When Cd substituting for Zn in CaZnAl [C2/m] (1 in 12) is calculated with r2SCAN meta-GGA, the lattice constant a is 9.626 Å, the lattice constant b is 5.580 Å, the lattice constant c is 5.608 Å, the mean distance from the doped site to its 6 nearest neighbours is 2.860 Å and the change in volume per atom is 1.125 %.
When YbHg2 [P6/mmm] is calculated with r2SCAN meta-GGA (remark: doubtful), the energy of formation is -0.52 eV per atom.